| Crystal | Space group | Case | Theory | Remark | Result |
|---|---|---|---|---|---|
| ScSbO4 | P21/c, no. 14 | (001) surface plane, 5.3 Å film | HSE06 hybrid DFT | - | ionization energy 7.99 eV |
| Hf2Al | I4/mcm, no. 140 | (100) surface plane, 10.1 Å film | r2SCAN meta-GGA | - | calculated band gap 0.00 eV |
| wurtz-stannite Cu2CdSiSe4 | - | As(Cu) defect, 1 in 8 | DD-RSH-CAM | - | calculated widest gap near the Fermi level 1.561 eV; calculated gap between filled and empty levels 1.561 eV |
| beta-MoSi2 | P6222 | Ti substituting for Si, 1 in 18 | HSE06 hybrid DFT | doubtful: the cell isn't fully relaxed | calculated widest gap near the Fermi level 0.271 eV; calculated gap between filled and empty levels 0.271 eV |
| Hf2TaSi2 | - | (100) film, about 14 Å thick (on the ordered crystal's own axes), with Ti for the outermost Hf | DFT (PBEsol) | - | density of states within about 0.2 eV of the Fermi level 0.742 states/eV per atom; spin polarisation near the Fermi level 2.32 %; largest spin moment on one atom 0.100 μB |
| Ca2Ir2Ni | Immm | - | DFT-LDA | - | calculated band gap 0.00 eV |
| SrCa5Zn4Ga2 | P3m1, no. 156 | - | r2SCAN meta-GGA | - | volume 25.2 Å³/atom |
| RuN2 | Pnnm | In substituting for Ru, 1 in 8 | r2SCAN+SOC | doubtful: it includes the strain energy of another functional's geometry | substitution energy 0.81 eV |
| h-WO3 | P6/mmm, no. 191 | Si(O) defect (site 1 of 2), 11.1% Si | HSE06 hybrid DFT | doubtful | net spin moment of the cell 0.167 μB; largest spin moment on one atom 0.131 μB |
| CoNi5 | Cmmm, no. 65 | (010) surface plane, 10.4 Å film | HSE06 hybrid DFT | doubtful: the run may have ended in a false, metastable or unconverged electronic or spin state | work function 4.39 eV |
| P4N6O | Pnnm, no. 58 | Se(N) defect (3-fold site), 1 in 24 | HSE06 hybrid DFT | - | calculated widest gap near the Fermi level 2.471 eV; calculated gap between filled and empty levels 0.941 eV; net spin moment of the cell 1 μB; largest spin moment on one atom 0.168 μB |
| SnGe5Se12 | C2 | - | r2SCAN meta-GGA | doubtful: it includes the strain energy of another functional's geometry | formation energy -0.32 eV/atom |
| LiH3NI | P21, no. 4 | Ni(Li) defect, 1 in 12 | HSE06+D3 | - | lattice constant a 4.485 Å; lattice constant b 5.944 Å; lattice constant c 7.418 Å; mean distance from the doped site to its nearest neighbour 2.034 Å; change in volume per atom -0.905 % |
| LiFeN | Pmn21 | (100) surface, 4.3 Å film | N12 | - | net magnetic moment 0.43 μB/atom |
| CaMgIn | Pnma | (001) surface, 17.5 Å film | HSE06 hybrid DFT | - | calculated band gap 0.00 eV |
| Ti5Pd | Cmmm, no. 65 | W(Ti) defect (site 3 of 3), 10% W | DFT (PBEsol) | - | density of states within about 0.4 eV of the Fermi level 1.249 states/eV per atom |